NaLiCl2 (I41/amd) by r2SCAN+rVV10 -> volume 19 Å³ per atom
LiBe2GaS4 (I-4) by r²SCAN -> volume 17 Å³ per atom
Pt2CuZn (Fm-3m) by PBEsol -> lowest principal resistivity ρ_min at 300 K (phonon scattering only) 2.50 μΩ·cm, ratio of the largest to the smallest principal resistivity 1.00, phonon-limited electrical resistivity at 77 K from the Ziman formula 0.47 μΩ·cm, phonon-limited TCR at 300 K 0.351 % per K, Drude relaxation time at 300 K 58.9 fs, PBEsol plasma energy 5.77 eV
Ti4N5 (I4/m) by r²SCAN -> electron-phonon resistivity at 300 K 79 μΩ·cm
BaSrPt (R3m) by r²SCAN -> formation enthalpy -0.7 eV per atom
KPaO3 (Pnma) by r2SCAN, of the electrons alone, at long wavelengths -> birefringence magnitude 0.002, refr. index 2.033
Rb3Sb2Cl9 (P-3m1) by r2SCAN+rVV10 -> magnetic moment 0.0 μB per atom
SrPo6Te2 (P4/nmm), wavelength: 350, thickness: 10 by PBEsol -> b* color value (+ yellow, − blue) 7, chroma in the L*a*b* color space 7, solar absorptance of a flat surface 10 %, visible light transmission (VLT) at 10 nm film thickness 43 %, bandwidth of hyperbolic dispersion 0.69 eV, absolute reflectance anisotropy between polarizations at 350 nm 16 points
RhCd2 (I4/mmm) by r²SCAN -> volume 18 Å³ per atom
VH2 (I4/mmm) by r²SCAN -> magnetic moment 0.0 μB per atom
clinopyroxene CaZnGe2O6 (C2/c) by r2SCAN, averaged at 300 K -> direction-averaged hole mass 4.62 m_e
Ga2S3 (Imm2) by r2SCAN, of the electrons alone -> birefringence magnitude 0.047, refr. index 2.363; vs lab value: Ga2S3 (β, monoclinic, Cc): size of the birefringence 0.0239 (single crystal)
MnPt5As (P4/mmm) by r²SCAN -> volume 16 Å³ per atom
Cs2HgI4 (I4/mmm) by r²SCAN -> ρ 4.66 g/cm3, decomposition energy ΔEd (compound minus competing phases) 54 meV/atom, E_coh per atom 2.14 eV per atom
Mg2Al (P-62m), wavelength: 532, thickness: 10 by PBE -> chroma in the L*a*b* color space 1, solar absorptance of a flat surface 14 %, visible light transmission (VLT) at 10 nm film thickness 16 %, bandwidth of hyperbolic dispersion 0.00 eV, absolute reflectance anisotropy between polarizations at 532 nm 2 points
NH4BI4 (I4_1/a) by r²SCAN -> volume 25 Å³ per atom